DFT results

Task: estimate the r²SCAN result for LiAlSe2 [Pna21].
Answer: G 20 GPa and elastic modulus 51 GPa

Task: estimate the HSE result for orthorhombic Sn3Ru2.
Answer: calculated band-gap energy 0.2 eV

Task: estimate the r²SCAN result for orthorhombic Hf6CoN4 [Cmcm].
Answer: density 13.42 g/cm^3, decomposition energy (negative if stable) 1 meV/atom, E_coh per atom 7.15 eV per atom and density of states at the Fermi energy 0.32 per eV per atom

Q: What does at 0 K, r2SCAN+rVV10 give for betaII-trilithium vanadate?
A: The maximum rij^S is 0.66 pm/V, the clamped (n³r)_max is 3.6 pm/V and the maximum clamped n³r/ε (ε along the applied field) is 0.56 pm/V.